Ca3Au4 (R-3) | DFT (r2SCAN) | heat of formation: -0.8 eV atom⁻¹
K3LuIr2O9 (P63/mmc, No. 194), 193Ir Mössbauer resonance | DFT (r2SCAN) | isomer shift (IS) at the Ir site relative to Ir metal: 0.83 mm/s
FePSe (P21/c) | DFT (r2SCAN) | electronic band gap at the r2SCAN level without SOC: 1.20 eV
Li7N2At (R3m, No. 160) | hybrid DFT (HSE06) | calculated electronic band gap: 2.4 eV